First-principles data

With rVV10, we obtain for trigonal ordered TaWS₀.₅Se₃.₅ (P3m1) a density of states within about 0.4 eV of the Fermi energy of 0.384 states/eV per atom. Calculations on the (010) face of orthorhombic ordered SnS₀.₅Te₀.₅ (Pmc2₁) (13.8 Å thick film) with DFT (r2SCAN) yield an electron affinity of 4.18 eV. With DFT (r2SCAN), we obtain for neutral interstitial Rb in monoclinic AgNaRbSb (P2₁/m) (relative to the pure elements, supercell of 32 atoms) an E_f of 1.43 eV. With DFT (r2SCAN), we obtain for a neutral missing Cs atom in trigonal caesium hexachloroplumbate(IV) (Cs₂PbCl₆) (P-3) (27 atoms/cell) a calculated largest eigenvalue gap in the neighborhood of the Fermi level of 4.214 eV and a calculated E_LUMO − E_HOMO of 0.000 eV. With LDA (VWN), we obtain for TiRh3 (Pm-3m) a density of states within about 0.4 eV of the Fermi energy of 0.899 states/eV per atom. Calculations on orthorhombic WTa₁₁ (Cmmm) with EAM (force field) yield a lowest optical phonon frequency at Γ (imaginary shown as negative) of 70.12 cm^-1. With PET-OMat-S (machine-learned potential), we obtain for the (010) face of monoclinic Ga₂PdY₂ (C2/m) (8.6 Å thick film) a surface energy of 1.17 J m⁻². With DFT (r2SCAN), we obtain for Ir substituting for Pt in tetragonal Pt₂CoZr (P4/mmm) (site fraction 1/16) a density of states within about 0.4 eV of the Fermi energy of 0.375 states/eV per atom, a spin polarization near the Fermi level of -59.23 %, a total spin moment m_s of the cell of 8.266 μB and a largest local spin magnetic moment μ_spin of 1.404 μB. With DFT-PBEsol, we obtain for the (110) face of tetragonal CdSnSe₂ (P4/mmm) (5.8 Å thick film) (remark: doubtful) a work function of 4.27 eV. With optB86b-vdW, we obtain for cubic Pt₆Mg₂B (Fm-3m) a density of states within about 0.4 eV of the Fermi energy of 0.504 states/eV per atom. With r²SCAN+rVV10, we obtain for the (001) face of monoclinic ordered PbS₀.₂₅Se₀.₇₅ (P2₁/m) (12.1 Å thick film) an ionization energy of 4.57 eV. With DFT (r2SCAN), we obtain for MgZrRuRh (P4mm) an a-axis lattice constant of 3.217 Å and a unit cell dimension c of 6.254 Å. Calculations on a free-standing 2D crystal of monoclinic PtSnTiS₆ (Cm) (N = 2 layers) with HSEsol (remark: doubtful) yield an ionization energy of 6.72 eV. Calculations on the (100) surface of Zn4Ga5Al2 (C2/m) (10.4 Å film) with optB86b-vdW (remark: doubtful: it includes the strain energy of another functional's geometry) yield a surface energy of 0.63 J m⁻². Calculations on Cu substituting for Mg (site 3 of 3) in monoclinic LaMg₉Ca₂ (C2/m) (site fraction 1/27) with DFT-PBEsol yield a substitution energy of 0.24 eV. Calculations on cubic MoV (Pm-3m) with LDA (VWN) yield a density of states within about 0.4 eV of the Fermi energy of 0.870 states/eV per atom. Calculations on the (100) face of tetragonal IrMgGe (P4/nmm) (8.2 Å thick film) with DFT-PBEsol yield a work function of 4.30 eV. Calculations on the (100) surface of LaBS3 (P21/m) (20.1 Å film) with DFT-PBEsol yield an ionization energy of 5.45 eV. With OFR2, we obtain for As substituting for Si (site 2 of 7) in monoclinic Si₇C (Pm) (site fraction 1/28) (remark: doubtful: it includes the strain energy of another functional's geometry) a substitution energy of 0.66 eV. Calculations on the (101) surface of Sc2Cu2Bi (P4/mbm) (8.4 Å film) with hybrid DFT (HSE06) yield a work function of 3.23 eV. With rVV10, we obtain for Ta2CrSe6 (C2/m) a bulk modulus B of 36 GPa. Calculations on the (010) face of orthorhombic Mo₆W₃V₂Nb (Cmmm) (14.0 Å thick film) with DFT-PBEsol yield a work function of 4.22 eV. With DFT (r2SCAN), we obtain for Ag substituting for Au (next to 5 Au and 6 Cu) in Au6Cu5 (Immm) (1 in 18) (remark: doubtful: the cells may differ in a second way, such as a distortion that only some of them made, so their differences needn't come from the stated change) an a-axis lattice constant of 4.113 Å, a cell parameter along the b axis of 6.674 Å and a unit cell dimension c of 12.26 Å. Calculations on the (100) face of C49 zirconium disilicide (9.2 Å thick film) with HSE12s yield a density of states within about 0.2 eV of the Fermi energy of 0.451 states/eV per atom. Calculations on I substituting for Te (5-fold site) in monoclinic Sc₄Te₄Se (C2/m) (site fraction 1/12) with DFT (LDA) (remark: doubtful: it includes the strain energy of another functional's geometry) yield a substitution energy of 0.05 eV. Calculations on monoclinic PtBa₄P (C2/c) with r²SCAN+SOC (remark: doubtful: it includes the strain energy of another functional's geometry) yield a formation energy per atom of -0.78 eV atom⁻¹. With DFT (r2SCAN), we obtain for a neutral missing Ag atom in tetragonal AgCoTi₄ (P4/mmm) (24 atoms/cell) a mean radial displacement of the defect's first coordination shell (positive outward) of -0.012 Å and a maximum atomic displacement in the host lattice of 0.023 Å. Calculations on the (110) face of tetragonal Ru₅TaSi₄ (P4/mmm) (4.1 Å thick film) with DFT (r2SCAN) yield a work function of 4.74 eV. Calculations on Pb substituting for Sn in Li2HgSnTe4 (I-42m) (1 in 4) with DFT (r2SCAN) yield an a-axis lattice constant of 6.432 Å, a unit cell dimension c of 12.82 Å, an average nearest-neighbor distance at the 4-coordinate dopant site of 2.869 Å and a volumetric strain based on volume per atom of 0.574 %. Calculations on the (001) surface of WRh3 (Pmmn) (4.7 Å film) with rev-vdW-DF2 (remark: doubtful: it includes the strain energy of another functional's geometry) yield a surface energy of 2.75 J m⁻². Calculations on Mn substituting for Ge in beta-molybdenum digermanide (I4/mmm) (site fraction 1/18) with DFT (r2SCAN) yield an a-axis lattice constant of 3.311 Å, a unit cell dimension c of 8.250 Å, an average nearest-neighbor distance at the 10-coordinate dopant site of 2.727 Å and a volumetric strain based on volume per atom of 0.218 %. Calculations on the (100) surface of Rb2NiAs2 (Cmcm) (13.5 Å film) with DFT-PBEsol yield a surface energy of 0.29 J m⁻².